First-principles data

Crystal  System  Method  Mean length of the S-Ru bonds to the surface [Å]  Mean Bader charge of a molecule's largest adsorbed fragment [e]  Change in the cell's dipole moment from the uninhibited surface (positive if its positive end points outward) [e Å]
bare Ru(0001)  full inhibitor layer of methanethiol (bound by MeSH → CH3S* + ½ H2), 1.57 nm² cell, 6.3 molecules per nm²  r²SCAN+rVV10  2.44  -0.34  1.77